Simulation summary

* one H atom on free-standing monolayer h-BN with a divacancy: RPBE-D3(0) on r2SCAN+rVV10 geometries (remark: r2SCAN+rVV10 missed the one such barrier measured; only between two bound sites, not for getting free; leaving the opening costs more; partly strain, at r2SCAN+rVV10's lattice constant) barrier to pass through the sheet from where it lands 0.09 eV
* single Ru adatom on free-standing monolayer h-BN with one B monovacancy under 4% biaxial tensile strain: HSE06+rVV10 on r2SCAN+rVV10 geometries (remark: not checked against measurements; leaving the opening costs more) barrier to pass through the sheet from where it lands 1.11 eV
* single Na atom on suspended single-layer 1T-SnS₂ with one V_S in the top face: r2SCAN+rVV10 (remark: not checked against measurements; a trap on the path costs more to leave) barrier to pass through the sheet from where it lands (from above) 1.58 eV, barrier to pass through the sheet from where it lands (from below) 2.07 eV
* Zr adatom on free-standing single-layer 1H-MoS₂ with a 21.8° tilt boundary of 5- and 7-fold rings containing S-S bonds: HSE06+rVV10 on r2SCAN+rVV10 geometries (remark: not checked against measurements; a trap on the path costs more to leave; leaving the opening costs more) barrier to pass through the sheet from where it lands 0.08 eV
* Au adatom on a free-standing 1H-MoS₂ monolayer containing a single top-layer S vacancy: r2SCAN+rVV10 (remark: not checked against measurements) barrier to pass through the sheet from where it lands (from above) 5.99 eV, barrier to pass through the sheet from where it lands (from below) 3.88 eV
* one K atom on free-standing monolayer h-BN with a single B vacancy whose 3 rim atoms are replaced by O: RPBE on r2SCAN+rVV10 geometries (remark: not checked against measurements) barrier to pass through the sheet from where it lands 6.22 eV
* single Sb atom on freestanding graphene containing a V6 pore (one missing hexagon): r2SCAN+rVV10 (remark: not checked against measurements; the saddle is unconfirmed; leaving the opening costs more) barrier to pass through the sheet from where it lands 0.01 eV
* one Pb atom on a free-standing graphene membrane with a H-terminated nanopore made by removing one six-membered ring, with 6 rim atoms bearing one H each: RPBE on r2SCAN+rVV10 geometries (remark: not checked against measurements) barrier to pass through the sheet from where it lands 1.97 eV
* single Ni atom on freestanding 1H-MoSe₂ monolayer with an Se divacancy formed by removing the top and bottom Se atoms of one column: rev-vdW-DF2 on r2SCAN+rVV10 geometries (remark: not checked against measurements; the top is a crossing of two electronic states) barrier to pass through the sheet from where it lands 1.38 eV
* one B atom on free-standing pristine hexagonal bilayer SiO2: RPBE-D3(0) on r2SCAN+rVV10 geometries (remark: r2SCAN+rVV10 missed the one such barrier measured; partly strain, at r2SCAN+rVV10's lattice constant) barrier to pass through the sheet from where it lands 0.21 eV, energy relative to the free atom (at the transition state for passing through) 0.07 eV, barrier to pass through the sheet from its deepest site 0.46 eV
* single Sn atom on suspended single-layer 1T-PtSe₂ with one V_Se in the top face: HSE06+rVV10 on r2SCAN+rVV10 geometries (remark: not checked against measurements; from below, a trap on the path costs more to leave; leaving the opening costs more) barrier to pass through the sheet from where it lands (from above) 1.83 eV, barrier to pass through the sheet from where it lands (from below) 0.92 eV
* one Hf atom on free-standing monolayer h-BN with a six-atom hole (one ring) whose 6 rim atoms each carry one H: HSE06+rVV10 on r2SCAN+rVV10 geometries (remark: not checked against measurements; a trap on the path costs more to leave; assumes that the spin changes freely) barrier to pass through the sheet from where it lands 0.44 eV
* single Li atom on a freestanding h-BN sheet, one layer thick, with a divacancy: HSE06+rVV10 on r2SCAN+rVV10 geometries (remark: not checked against measurements; leaving the opening costs more) barrier to pass through the sheet from where it lands 0.49 eV
* isolated Cs atom on suspended single-layer h-BN with a V_B defect whose 3 nearest-neighbour atoms are replaced by O: RPBE on r2SCAN+rVV10 geometries (remark: not checked against measurements) barrier to pass through the sheet from where it lands 6.78 eV
* one C atom on free-standing monolayer h-BN with a divacancy: rev-vdW-DF2 on r2SCAN+rVV10 geometries (remark: r2SCAN+rVV10 missed the one such barrier measured; only between two bound sites, not for getting free; the top is a crossing of two spin states, not a saddle; partly strain, at r2SCAN+rVV10's lattice constant) barrier to pass through the sheet from where it lands 0.84 eV
* one V atom on free-standing monolayer h-BN with a four-atom hole (one N and its three neighbours) whose 6 rim atoms are replaced by O: RPBE on r2SCAN+rVV10 geometries (remark: not checked against measurements; assumes that the spin changes freely) barrier to pass through the sheet from where it lands 0.29 eV
* 1T-TiS₂ monolayer, free-standing, with adjacent upper-face and lower-face S vacancies at minimum separation and one Sb atom: r2SCAN+rVV10 (remark: not checked against measurements; the empty opening is metastable) barrier to pass through the sheet from where it lands 1.09 eV
* one Ir atom on free-standing monolayer h-BN with a four-atom hole (one N and its three neighbours): r2SCAN+rVV10 (remark: not checked against measurements; the atom falls into the opening, which then holds it; leaving the opening costs more) barrier to pass through the sheet from where it lands 0.00 eV
* single Zr atom on freestanding graphene with a V3 defect: HSE06+rVV10 on r2SCAN+rVV10 geometries (remark: not checked against measurements; leaving the opening costs more; this method shows no barrier at that structure) barrier to pass through the sheet from where it lands -0.01 eV
* single Ti adatom on free-standing monolayer h-BN with one B monovacancy under 6% biaxial tensile strain: RPBE on r2SCAN+rVV10 geometries (remark: not checked against measurements) barrier to pass through the sheet from where it lands 0.32 eV
* one Cu atom on free-standing monolayer 1H-MoS2 with a 21.8° tilt boundary of pentagons and heptagons, with S-S bonds: HSE06+rVV10 on r2SCAN+rVV10 geometries (remark: not checked against measurements; leaving the opening costs more) barrier to pass through the sheet from where it lands 0.31 eV
* one Rh atom on free-standing monolayer 1H-MoS2 with one S vacancy in the upper face, at 2% biaxial tension: HSE06+rVV10 on r2SCAN+rVV10 geometries (remark: not checked against measurements) barrier to pass through the sheet from where it lands (from above) 3.23 eV, barrier to pass through the sheet from where it lands (from below) 1.38 eV
* Mn adatom on suspended graphene with a double vacancy in which 4 of the edge carbons are substituted by O: RPBE on r2SCAN+rVV10 geometries (remark: not checked against measurements; assumes that the spin changes freely) barrier to pass through the sheet from where it lands 0.76 eV
* one palladium atom on an unsupported, defect-free monolayer of 1T-PtSe₂: HSE06+rVV10 on r2SCAN+rVV10 geometries (remark: not checked against measurements; may not be converged) barrier to pass through the sheet from where it lands 2.60 eV